Computed values

Q: What does transition-state theory on r2SCAN+rVV10 give for a single Zr adatom at a triangular-microfacet step edge (B step) on the (111) face of Ir (remark: this method missed its lab check on barriers; the program warned about an electronic state)?
A: The rate per path of descending the step by a hop (25 °C) is 0.032 s⁻¹, the rate per path of descending the step by a hop (100 °C) is 19 s⁻¹, the rate per path of descending the step by a hop (250 °C) is 29000 s⁻¹ and the rate per path of descending the step by a hop (400 °C) is 1.7e+06 s⁻¹.

Q: What does transition-state theory on r2SCAN+rVV10 give for a single Al adatom at a B-type step on Al(111) with Ni in every other edge site (remark: this method missed its lab check on barriers; the adatom is metastable, as it's lower once it enters or rearranges the surface; a lower route may have been missed; probably depends on the cell's size; the clean slab's structure differs between functionals; the added element's arrangement is assumed)?
A: The rate per path of descending the step by a hop (25 °C) is 2.4e+09 s⁻¹, the rate per path of descending the step by a hop (100 °C) is 1e+10 s⁻¹, the rate per path of descending the step by a hop (250 °C) is 5.5e+10 s⁻¹ and the rate per path of descending the step by a hop (400 °C) is 1.4e+11 s⁻¹.

Task: estimate the transition-state theory on RPBE with r2SCAN+rVV10's prefactor result for a single magnesium adatom at an A-type step, with its square microfacet, on Zn(0001) (remark: the same calculation in r2SCAN+rVV10 missed its lab check on barriers; only a scale, as the barrier is under 3 kT).
Answer: rate per path of descending the step by a hop (25 °C) 4.4e+11 s⁻¹, rate per path of descending the step by a hop (100 °C) 5.6e+11 s⁻¹, rate per path of descending the step by a hop (250 °C) 7.3e+11 s⁻¹ and rate per path of descending the step by a hop (400 °C) 8.5e+11 s⁻¹

Task: estimate the transition-state theory on RPBE with r2SCAN+rVV10's prefactor result for a single Ag adatom at a triangular-microfacet step edge (B step) on the (0001) face of Mg (remark: the same calculation in r2SCAN+rVV10 missed its lab check on barriers; the adatom is metastable, as it's lower once it enters or rearranges the surface).
Answer: rate per path of descending the step by a hop (25 °C) 3.4e+09 s⁻¹, rate per path of descending the step by a hop (100 °C) 1.2e+10 s⁻¹ and rate per path of descending the step by a hop (250 °C) 4.9e+10 s⁻¹